Computed values

Sn replacing Si complexed with a Li interstitial defect (Sn_Si–Liᵢ) in α-quartz SiO₂ (space group #154) (ground-state configuration in each charge state) was studied in DD-r²SCAN (remark: not checked against measurements), where its V_rel (q = 0) equals 35.9 Å3.
Within r²SCAN, interstitial Au in CuAu-I ordered InGaAs2 (space group P-4m2) (an ordered alloy, in the lowest form on its migration path) (remark: a rival form or path lies close; not checked against measurements) is found to have a defect relaxation volume in charge state +1 at EF = E_VBM of 32.6 Å3 and a relaxation volume for q = +1, EF at the CBM of 48.0 Å3.
Within PBEsol, Sn replacing Zn complexed with a Zn vacancy (SnZn–VZn) in zinc blende ZnS (space group #216) (lowest-energy state along the hop path) (remark: a rival form or path lies close; not checked against measurements) is found to have a V_rel (q = 0) of 1.0 Å3.
Within HSE06, Cd replacing Ga complexed with a Ga vacancy (CdGa–VGa) in zinc blende GaP (space group #216) (ground-state configuration in each charge state) (remark: the pair may not be bound; an unsure charge correction; not checked against measurements) is found to have a defect relaxation volume in charge state -4 at EF = E_VBM of -1.8 Å3 and a relaxation volume for q = -4, EF at the CBM of 11.1 Å3.
N replacing O complexed with Y replacing Zr (NO–YZr) in monoclinic ZrO₂ (ground-state configuration in each charge state) was studied in r²SCAN (remark: not checked against measurements), where its defect relaxation volume in charge state +3 at EF = E_VBM equals 13.4 Å3 and its relaxation volume for q = +3, EF at the CBM equals 13.7 Å3.
Sr on La's site in rhombohedral LaAlO3 (space group R-3c) (in its lowest form at each charge) was studied in HSE06 (remark: rough, as the host's stress is far from linear; not checked against measurements), where its V_rel (q = 0) equals 0.6 Å3.
C replacing P complexed with a H interstitial defect (C_P–Hᵢ) in cubic InP (space group #216) (ground-state configuration in each charge state) was studied in DD-r²SCAN, where its V_rel (q = 0) equals -7.4 Å3, its dE_f/dε for biaxial strain in the (001) plane, tension positive, q = 0 equals 30 meV/%, its dE_f/dε for uniaxial stress ∥ [110] (ε > 0 in tension, q = 0, min. over orientations) equals -1 meV/% and its highest slope of formation energy vs. tensile strain among defect orientations, uniaxial stress along [110], charge 0 equals 30 meV/%.
Within r²SCAN, a H interstitial defect complexed with a Ti vacancy (Hᵢ–V_Ti) in TiSi₂ (space group #70) (a < b < c) is found to have a relaxation volume in a 192-site supercell of -1.8 Å3, a separation between the defect atom and its nearest Si neighbour of 1.72 Å, a H defect to vacant-site-center distance of 1.66 Å and a Bader charge on the H point-defect atom of -0.57 e.
N replacing O complexed with Y replacing Zr (NO–YZr) in zircon-type ZrSiO₄ (ground-state configuration in each charge state) was studied in HSE06 (remark: the pair may not be bound; not checked against measurements), where its defect relaxation volume in charge state -1 at EF = E_VBM equals 11.2 Å3 and its relaxation volume for q = -1, EF at the CBM equals 6.8 Å3.
Within r²SCAN, C replacing O complexed with Ga replacing In (CO–GaIn) in cubic In₂O₃ (ground-state configuration in each charge state) (remark: not checked against measurements) is found to have a defect relaxation volume in charge state +2 at EF = E_VBM of 15.4 Å3, a relaxation volume for q = +2, EF at the CBM of 26.2 Å3, a minimum dE_f/dε over defect orientations for biaxial tensile strain in the (001) plane, q = +2, EF at the VBM of -245 meV/%, a (dE_f/dε_∥)_max over orientations, (001) biaxial strain, tension positive, q = +2, EF = E_VBM of -7 meV/%, a dE_f/dε for uniaxial stress ∥ [110] (ε > 0 in tension, q = +2, EF = E_VBM, min. over orientations) of -116 meV/% and a max ∂E_form/∂ε for [110] uniaxial stress, tension positive, maximum taken over orientations, charge state q = +2, εF = VBM of 31 meV/%.
Al replacing Si complexed with a C self-interstitial (Al_Si–Cᵢ) in 4H-SiC (space group #186) (ground-state configuration in each charge state) was studied in DD-r²SCAN (remark: not checked against measurements), where its V_rel (q = 0) equals 14.0 Å3, its dE_f/dε for biaxial strain in the (001) plane, tension positive, q = 0 equals -451 meV/%, its dE_f/dε for uniaxial stress ∥ [100] (ε > 0 in tension, q = 0, min. over orientations) equals -312 meV/% and its highest slope of formation energy vs. tensile strain among defect orientations, uniaxial stress along [100], charge 0 equals -114 meV/%.
Ge replacing Y complexed with an O vacancy (GeY–VO) in cubic Y₂O₃ (space group #206) (ground-state configuration in each charge state) was studied in DD-r²SCAN (remark: not checked against measurements), where its defect relaxation volume in charge state +3 at EF = E_VBM equals -7.5 Å3, its relaxation volume for q = +3, EF at the CBM equals 6.5 Å3, its minimum dE_f/dε over defect orientations for biaxial tensile strain in the (001) plane, q = +3, EF at the VBM equals 67 meV/%, its (dE_f/dε_∥)_max over orientations, (001) biaxial strain, tension positive, q = +3, EF = E_VBM equals 78 meV/%, its dE_f/dε for uniaxial stress ∥ [110] (ε > 0 in tension, q = +3, EF = E_VBM, min. over orientations) equals -15 meV/% and its max ∂E_form/∂ε for [110] uniaxial stress, tension positive, maximum taken over orientations, charge state q = +3, εF = VBM equals 76 meV/%.